First-principles data

- amorphous SiO2 with 4.1 OH per nm², reaction (O)2SiHCl* + H2O → (O)2SiH(OH)* + HCl (co-reactant's ligand exchange; following O-H* + SiHCl3 → O-SiHCl2* + HCl and then O-H* + O-SiHCl2* → (O)2SiHCl* + HCl; the grafted Si is bonded to two O of the surface), 1.45 nm² cell: r2SCAN+rVV10 (remark: not checked against measurements; one patch of a glass that a learned potential made) adsorption energy before reaction (negative if bound) -0.59 eV, reaction energy (from the separated reactants to the separated products) -0.19 eV, reaction energy (from the separated reactants to the separated products, at the best site found) -0.29 eV, reaction energy (from the separated reactants to the adsorbed products, before desorption) -0.53 eV, desorption energy of the gaseous product 0.35 eV